First-principles data

Q: What does r2SCAN+rVV10 give for Ba2WS5 (space group I4mm) (at 300 K)?
A: The lattice thermal conductivity (κ_l) along [100] is 1.1 W/(m·K), the LTC along the b-axis is 1.1 W/(m·K) and the lattice thermal conductivity κ_l in the c direction is 0.96 W/(m·K).

Task: estimate the r2SCAN+U and HSE06 result for CoCuYBaO5 (space group P4mm) (remark: signs depend on the cell's orientation).
Answer: piezoelectric stress coefficient e15 0.15 C m⁻², piezoelectric stress coefficient e31 0.35 C m⁻² and piezoelectric stress coefficient e33 2.01 C m⁻²

Task: estimate the r²SCAN result for Rb6Si2O7 (space group P21/c).
Answer: one-dimensional r.m.s. amplitude of vibration of rubidium atoms at 298 K 0.129 Å, one-dimensional r.m.s. amplitude of vibration of silicon atoms at 298 K 0.091 Å and one-dimensional r.m.s. amplitude of vibration of oxygen atoms at 298 K 0.131 Å

Task: estimate the r²SCAN result for AlAg2BO4 (space group I-4).
Answer: wavenumber of the most intense infrared band 876 cm-1, intensity of the strongest IR band 2828 km/mol, combined IR intensity of all vibrational modes 6142 km/mol and highest LO frequency of the IR-active modes 997 cm-1

Task: estimate the r2SCAN+U+rVV10 result for CrMn5O12 (space group C2/m) (at 300 K).
Answer: median group velocity of heat-carrying phonons along the direction of lowest thermal conductivity 1.8 km/s and median relaxation time τ of the heat carriers in the most thermally resistive direction 26 ps

Q: What does r²SCAN give for Li8PtO6 (space group R-3)?
A: The first-neighbor distance r(Li–O) is 1.87 Å and the first-neighbor distance r(Pt–O) is 2.06 Å.

Task: estimate the r²SCAN result for nalipoite (Li2NaPO4).
Answer: wavenumber of the most intense infrared band 1036 cm-1, intensity of the strongest IR band 720 km/mol, combined IR intensity of all vibrational modes 3911 km/mol and highest LO frequency of the IR-active modes 1135 cm-1

Q: What does r2SCAN + spin-orbit coupling give for TaCuO3 (space group Pnma) (remark: The undoped crystal's own electrons and holes change the coefficient by 10 μV/K or more up to 10¹⁸ per cm³ at 600 K and up to 10²⁰ at 900 K, and the second set's often at heavier doping and lower temperature too. Those values, of which some even have their sign reversed, hang on the gap, and on giving electrons and holes the same relaxation time. r2SCAN usually makes a gap too narrow. HSE06 gives these bands a gap of 2.03 eV; The holes are so heavy that they may hop rather than move in bands, which the calculation assumes)?
A: The 600 K thermoelectric power (TEP) without doping is -749 μV K⁻¹ and the 900 K thermoelectric power (TEP) without doping is -549 μV K⁻¹.

Q: What does r2SCAN+U give for AlMnYO5 (space group Pbam) (at 300 K)?
A: The single-grain lattice thermal conductivity κ_l (a axis, 100 nm grain) is 6.1 W/(m·K), the b-axis κ_ph within one 100 nm crystallite is 9.1 W/(m·K) and the lattice thermal conductivity κ_L of an individual 100 nm crystallite along the c axis is 9.4 W/(m·K).

Task: estimate the r²SCAN result for NdCsO2 (space group P63/mmc) (at 300 K).
Answer: single-grain lattice thermal conductivity κ_l (a axis, 100 nm grain) 4.9 W/(m·K), b-axis κ_ph within one 100 nm crystallite 4.9 W/(m·K) and lattice thermal conductivity κ_L of an individual 100 nm crystallite along the c axis 2.6 W/(m·K)

Task: estimate the r²SCAN result for ZnCsH3 (space group P21/c).
Answer: vib. free energy (50 K) 108 meV/atom, vib. free energy (100 K) 104 meV/atom, vib. free energy (200 K) 87 meV/atom, vib. free energy (298 K) 65 meV/atom, vib. free energy (600 K) -33 meV/atom and vib. free energy (1000 K) -211 meV/atom

Q: What does r²SCAN give for HfZrON2 (space group I4mm)?
A: The vib. free energy (50 K) is 69 meV/atom, the vib. free energy (100 K) is 67 meV/atom, the vib. free energy (200 K) is 58 meV/atom, the vib. free energy (298 K) is 41 meV/atom, the vib. free energy (600 K) is -47 meV/atom and the vib. free energy (1000 K) is -218 meV/atom.